Calculated properties

1. tetragonal Ta<sub>2</sub>Cu<sub>3</sub> intermetallic in I4/mmm: revTPSS (remark: doubtful: it includes the strain energy of another functional's geometry) formation energy from the elements 0.1 eV/atom
2. orthorhombic In<sub>2</sub>AlSb<sub>3</sub> (indium aluminum antimonide) in Cmcm: MACE-MPA-0 (machine-learned potential) (remark: doubtful: it relaxed to a cell whose proportions differ from the given one's by over 8%) average volume per atom 27 A^3/atom
3. monoclinic Mg<sub>3</sub>Cd<sub>2</sub>HgTe<sub>6</sub> (magnesium cadmium mercury telluride) in Cm, uniaxial strain ∥ [100]: +1.5%: vdW-DF2 calculated direct band gap 0.811 eV
4. rhombohedral Ag<sub>3</sub>Mn<sub>3</sub>VS<sub>8</sub> (silver manganese vanadium sulfide) in R-3m, under biaxial strain of +1.5% in the (0001) plane, other dimensions fixed: PBEsol near-Fermi-level density of states (DOS, window half-width ≈ 0.4 eV) 0.555 states/eV per atom, spin polarization ratio near the Fermi energy 20.93 %, largest local magnetic moment (spin contribution) 3.341 Bohr magnetons, energy difference ΔE with respect to the unstrained lattice 2.783 meV/atom, mean biaxial stress (tension positive) 1.646 GPa